First-principles data

| Compound | Space group | Theory | Result |
|---|---|---|---|
| orthorhombic FrLaHgTe3 | Cmcm, #63 | r²SCAN+rVV10 | band centre from the valence band top (filled shells, Te 5s) -10.31 eV; electrons per atom (filled shells, Te 5p) 4.8; band centre from the valence band top (filled shells, Te 5p) -1.49 eV |
| monoclinic PtV2S6 | C2/m, #12 | hybrid DFT (HSE06) | theoretical band gap 0.0 eV |